Calculations on the second intermediate in the aqueous cleavage of the Ge-S bond of Ge(OH)3-SGeH3 (a cluster model of sulfur-passivated germanium) by H2O2 (keeping its O-O bond) (3 further explicit waters, etchant at 1 mol/L, associative path; at this point: adduct) with B3LYP-D4/C-PCM yield a Ge-S distance (bond to the leaving group) of 2.698 Å.

Calculations on Na on Ga's site in wurtzite GaN (P63mc) (net spin 2 μB at charge 0 and 1 μB at charge -1) with HISS (remark: such values missed their lab check) yield an emission width at 0 K (electron capture at charge 0) of 0.44 eV and an emission width at 0 K (hole capture at charge -1) of 0.41 eV.

With r²SCAN+rVV10//rev-vdW-DF2, we obtain for the surface reaction IrCl₃(ads) + Si(CH₃)₃(ads) → IrCl₂(ads) + SiCl(CH₃)₃(ads) on Ir(111) (remark: this method puts whole depositions too far uphill; a bond is so stretched that an adsorbate may be little more than its pieces) a reaction energy (each species adsorbed separately) of 0.53 eV.

Calculations on the bcc Mo(110) / about 7 Å of melt-quenched MoO2 / hcp Ru(0001) junction (the lowest in energy of 3 small samples, listed from the bottom up, matched at 14:15 surface cells, strained by up to 1.4%, each crystal's close-packed rows turned from the last one's by 11°) with PBEsol + Landauer transport (remark: the same calculation in r2SCAN missed its lab check on sharp joins of pure metals; a learned potential made the glass; the film has reacted with the leads; its magnetic state is unsure) yield a specific resistance of one spin channel alone (spin up) of 10.2 fΩ m² and a specific resistance of one spin channel alone (spin down) of 9.50 fΩ m².

With HSE06 ΔSCF on r²SCAN+rVV10 geometries, we obtain for an S atom (bonded to H and C, and to Hf of the surface; donating an H bond to O) of intact adsorbed EtSH on bare monoclinic-phase HfO₂ (001) substrate (coverage 0.95 per nm²) (remark: not checked against measurements; the surface is metastable, as it has a lower form; at best metastable, as a reacted form is lower) a core-level S 2p3/2 binding-energy shift (relative to S bonded to H and C in gaseous EtSH) of 0.00 eV.

With harmonic transition-state theory on RPBE//rev-vdW-DF2, we obtain for the reaction SiHOH* → SiOH* + H* on Mo(321) a log10 of the forward rate constant in s⁻¹ (200 °C) of 13.0, a log10 of the forward rate constant in s⁻¹ (300 °C) of 13.1, a log10 of the forward rate constant in s⁻¹ (400 °C) of 13.1 and a log10 of the backward rate constant in s⁻¹ (300 °C, per site at unit coverages) of 10.1.

With HSE06, we obtain for the silicon–oxygen complex (Si_Hf–Oᵢ) in ordered Hf₀.₅Zr₀.₅O₂ (Pc) (an ordered alloy, in its lowest form at each charge) (remark: not checked against measurements) a transition level above valence band (+2/0) of 1.25 eV, a pressure coefficient of the transition level's height above the valence band (+2/0) of -15 meV/GPa and a pressure coefficient of the transition level's depth below the conduction band (+2/0) of 26 meV/GPa.

With B2GP-PLYP-D3(BJ)//ωB97X-D3(BJ), we obtain for the gas-phase DEA reaction SiF₂Cl + e⁻ → SiFCl + F⁻ (remark: not checked against measurements) a thermochemical threshold energy at 0 K of 1.25 eV.

With ωB97M-V//ωB97X-D3(BJ), we obtain for the gas-phase ion-pair formation e⁻ + InMe2(OiPr) → InMe2⁺ + OiPr⁻ + e⁻ (remark: not checked against measurements) a thermochemical threshold energy at 0 K of 7.55 eV.

Calculations on the reaction MoF6 → MoF5* + F* at a full inhibitor layer of 3-hexyne (bound by hexyne → C6H9* + ½ H2; 3.4 per nm²) on clean (110) facet of W (1.48 nm² cell, gas at 10 Pa) with transition-state theory on optB88-vdW//r²SCAN+rVV10 (remark: not checked against measurements; a product has no bond to the surface, and might desorb; each molecule is taken to wait as the bound ion; from a constrained structure, not a true saddle; its electronic state is in doubt; with estimated vibrations) yield a log10 of the reverse rate constant in s⁻¹ (400 °C) of 8.1.

Calculations on InMe2Cl adsorbed on α-cristobalite SiO2(101) with 4.9 single silanols per nm² (coverage 0.61 per nm², intact) with r²SCAN+rVV10 (remark: this method missed its lab check; counts from the monomer, though the vapour can be largely dimers) yield an adsorption energy (negative if bound) of -1.25 eV.

With r²SCAN+rVV10 on rescaled rev-vdW-DF2 geometries, we obtain for Si in place of one Sc atom 0.2 Å below the Al/Sc-terminated Al3Sc(111) surface (remark: the same calculation in rev-vdW-DF2 missed its lab check on pure metals) a substitution energy (Si taken from solid Si, Sc returned to solid Sc) of 2.55 eV and a segregation energy (from the like site 4.9 Å deep, negative if this site is favored) of -0.94 eV.